DFT results

At the rev-vdW-DF2 level, the elementary step CH3C(CH2)OH* + O* → CH3C(CH)OH* + OH* on Ru(0001) (remark: this method missed its lab check) shows a reaction barrier referenced to the separately adsorbed reactants of 1.35 eV.
According to optB88-vdW//rev-vdW-DF2, the conversion of surface-bound Al(CH3)2 and MoOCl4 into surface-bound Al(CH3)2Cl and MoOCl3 on Mo(110) (remark: the same calculation in rev-vdW-DF2 missed its lab check; the path may rise further; only an estimate, as no saddle converged; further bonds break past the saddle) has a reaction barrier referenced to the separately adsorbed reactants of 0.30 eV.